DFT results

1. NbPtGe (space group P-6m2): DFT-PBEsol formation energy -0.54 eV atom⁻¹
2. trigonal NiCu5Al4 (space group #156), substitutional Si on the Al site (SiAl) (site 1 of 4), 25% Si doping: mTASK (remark: doubtful) total magnetic moment per cell 0.715 μB, maximum site-projected spin moment 0.722 μB
3. trigonal Cs2SrMnBr6(10-10) slab (space group #164), 20.0 Å slab: WC maximum site-projected spin moment 4.513 μB
4. triclinic AgCuGa2TeSe3 (space group #1): DFT (r2SCAN) V/N 24.7 Å³/atom
5. orthorhombic Cd2HgTe3(010) slab (space group #31), 13.8 Å slab: hybrid DFT (HSE06) average nearest-neighbor distance 2.800 Å, geometric slab thickness excluding atomic radii 12.01 Å, shortest interatomic distance 2.774 Å
6. HfTi5N5 (space group C2/m): DFT-PBEsol K0 251 GPa
7. rhombohedral Pb4SnS2Se3 (space group #160), substitutional P on the Se site (PSe) (site 3 of 3), 1 of 12 replaced: DFT (LDA) (remark: doubtful: it includes the strain energy of another functional's geometry) substitution energy E_sub 1.29 eV
8. Ba2SrMg (space group P4/mmm), In substituting for Mg, 1 in 8: HSE03 density of electronic states g(E) within roughly 0.4 eV on either side of the Fermi level 1.085 states/eV per atom
9. monoclinic InAt3 (space group #12), substitutional Mg on the In site (MgIn), 1 of 8 replaced: HSE06+D3(BJ) computed widest band gap in the vicinity of the Fermi level 1.374 eV, computed E_LUMO − E_HOMO 0.000 eV
10. orthorhombic La2In(010) slab (space group #62), 8.3 Å slab: DFT (r2SCAN) average nearest-neighbor distance 3.328 Å, geometric slab thickness excluding atomic radii 5.865 Å, shortest interatomic distance 3.172 Å
11. monoclinic Ca3Mg7Zn4 (space group #12), substitutional In on the Mg site (InMg) (3-fold site), 1 of 21 replaced: hybrid DFT (HSE06) density of electronic states g(E) within roughly 0.4 eV on either side of the Fermi level 0.456 states/eV per atom
12. Tl4InBr5 (space group I4/m), (110) surface, 14.6 Å film: DFT-PBEsol valence band maximum below the vacuum level 4.88 eV
13. monoclinic Ca2Pd6Sb(110) slab (space group #12), 9.7 Å slab: DFT (r2SCAN) surface energy γ 1.23 J m⁻²
14. Fe3Pt2Ni3 (space group P4mm), neutral Pt vacancy (next to 8 Fe and 4 Ni), 32-atom cell, from the pure elements: DFT-PBEsol formation energy 2.69 eV
15. monoclinic Ag2Al(100) slab (space group #12), 19.8 Å slab: DFT (r2SCAN) average nearest-neighbor distance 2.748 Å, geometric slab thickness excluding atomic radii 18.91 Å, shortest interatomic distance 2.653 Å
16. monoclinic ordered MoS0.5SeTe0.5 (space group #8), two-dimensional structure, 4 ML: DFT (LDA) (remark: doubtful) electron affinity (EA) 4.32 eV